First-principles data

RhCo4Pt3 intermetallic [C2/m, No. 12], (010) slab, 5.3 Å slab | WC (remark: doubtful: it includes the strain energy of another functional's geometry) | γ_surf 2.68 J/m^2
Ag3PSe4 [Pmn21], (100) surface, 11.8 Å film | DFT-r2SCAN | γ_surf 0.27 J/m^2
MoPt3Cu2 intermetallic [P4/mmm, No. 123], (101) slab, 10.7 Å slab | DFT-HSE06 (remark: doubtful: it includes the strain energy of another functional's geometry) | γ_surf 2.12 J/m^2
Fe2Al intermetallic [P-3m1, No. 164], (0001) slab, 10.2 Å slab | MEAM (force field) | γ_surf 1.89 J/m^2
SrMg2Zn2 intermetallic [I4/mmm, No. 139], (100) slab, 6.6 Å slab | DFT-PBEsol | γ_surf 0.81 J/m^2
(010) Ba2GeBi2 surface [C2/m, No. 12], 4.6 Å slab | PET-OMAD-S+D3(BJ) (machine-learned potential) | γ_surf 0.66 J/m^2
CsRu2As2 (cesium ruthenium arsenide) [I4/mmm, No. 139], (101) slab, 11.6 Å slab | SevenNet-l3i5 (machine-learned potential) | γ_surf 0.85 J/m^2
(100) Sc2Ca2Sb2P surface [I4/mmm, No. 139], 9.7 Å slab | r2SCAN+SOC (remark: doubtful: it includes the strain energy of another functional's geometry) | γ_surf 0.63 J/m^2
ZrTi3Nb3 [P21/m], (110) surface, 7.7 Å film | MACE-MPA-0 (machine-learned potential) | γ_surf 1.84 J/m^2
PtCu [Pmc21], (110) surface, 7.9 Å film | DFT-HSE06 (remark: doubtful: it includes the strain energy of another functional's geometry) | γ_surf 1.84 J/m^2
MgPd5Al4 intermetallic [P4/mmm, No. 123], (110) slab, 4.3 Å slab | DFT-PBEsol | γ_surf 1.44 J/m^2
Ti4RhCo intermetallic [P4/mmm, No. 123], (101) slab, 11.4 Å slab | r2SCAN+rVV10 (remark: doubtful: it includes the strain energy of another functional's geometry) | γ_surf 2.73 J/m^2
(100) Ba4SbTe2Br surface [I4/mmm, No. 139], 10.3 Å slab | DFT (LDA) (remark: doubtful: it includes the strain energy of another functional's geometry) | γ_surf 0.35 J/m^2
Rh4NiIn5 [P4/mmm], (110) surface, 8.8 Å film | DFT-HSE06 (remark: doubtful: it includes the strain energy of another functional's geometry) | γ_surf 1.26 J/m^2
Pt6Ag5 intermetallic [C2/m, No. 12], (100) slab, 22.1 Å slab | HSE12 (remark: doubtful: it includes the strain energy of another functional's geometry) | γ_surf 1.71 J/m^2
CoPt2Al4 [R-3m], (0001) surface, 13.5 Å film | LDA (VWN) (remark: doubtful: it includes the strain energy of another functional's geometry) | γ_surf 1.55 J/m^2
SrBiF5 [C2/c], (110) surface, 8.4 Å film | DFT-PBEsol | γ_surf 0.33 J/m^2
BaRuIrGe2 (barium ruthenium iridium germanide) [I-4m2, No. 119], (100) slab, 12.8 Å slab | DFT-HSE06 (remark: doubtful: it includes the strain energy of another functional's geometry) | γ_surf 1.47 J/m^2
Sr2As (strontium arsenide) [I4/mmm, No. 139], (100) slab, 4.8 Å slab | DFT-HSE06 (remark: doubtful: it includes the strain energy of another functional's geometry) | γ_surf 0.27 J/m^2
AuAlS2 (gold aluminum sulfide) [P2/c, No. 13], (010) slab, 14.1 Å slab | DFT-r2SCAN | γ_surf 0.30 J/m^2
K2CdCl4 (potassium cadmium chloride) [C2/m, No. 12], (100) slab, 11.5 Å slab | r2SCAN+D3(BJ) | γ_surf 0.30 J/m^2
Ta8Sn intermetallic [I4/mmm, No. 139], (110) slab, 20.8 Å slab | HSE12s (remark: doubtful: it includes the strain energy of another functional's geometry) | γ_surf 3.14 J/m^2
MnCoPt2Ni2 [P2/m], (110) surface, 13.7 Å film | DFT-HSE06 (remark: doubtful: it includes the strain energy of another functional's geometry) | γ_surf 1.71 J/m^2
K2CdO2 (potassium cadmium oxide) [Pbcn, No. 60], (010) slab, 6.1 Å slab | r2SCAN+D3(BJ)-ATM | γ_surf 0.82 J/m^2
Hf3Zn2 intermetallic [P4/mmm, No. 123], (110) slab, 6.8 Å slab | DFT-PBEsol | γ_surf 1.91 J/m^2
Fe2Rh6B (iron rhodium boride) [Fm-3m, No. 225], (111) slab, 13.4 Å slab | DFT-PBEsol | γ_surf 2.32 J/m^2
RuCoNi intermetallic [I4mm, No. 107], (110) slab, 10.8 Å slab | DFT-HSE06 (remark: doubtful: it includes the strain energy of another functional's geometry) | γ_surf 1.92 J/m^2
Cu2NiAsS4 [I-42m], (100) surface, 10.4 Å film | HISS (remark: doubtful: it includes the strain energy of another functional's geometry) | γ_surf 0.25 J/m^2
Al2PSb [Pmc21], (110) surface, 10.6 Å film | DFT-r2SCAN | γ_surf 0.65 J/m^2
(010) Al2NP surface [Cm, No. 8], 6.9 Å slab | DFT-HSE06 | γ_surf 0.97 J/m^2
(010) ordered ZnSe0.2Te0.8 surface [Cm, No. 8], 6.4 Å slab | PET-MAD-S 1.6 (machine-learned potential) | γ_surf 0.38 J/m^2
Ti5IrGa2 intermetallic [I4/mmm, No. 139], (100) slab, 11.3 Å slab | DFT (LDA) (remark: doubtful: it includes the strain energy of another functional's geometry) | γ_surf 2.29 J/m^2